Simulation summary

Crystal & Case & Functional & Remark & Tensile surface stress along the 5.13 Å in-plane lattice vector (compression negative) [N/m] & Transverse surface stress (90° to the 5.13 Å cell axis, tensile > 0) [N/m] & Absolute shear surface stress along the 5.13 Å lattice vector [N/m] \\
\hline
a free-standing (011) film of 10 cation layers cut from monoclinic (P21/c) ZrO2 & bare & r2SCAN+rVV10 & not checked against measurements & -1.33 & 2.06 & 0.23 \\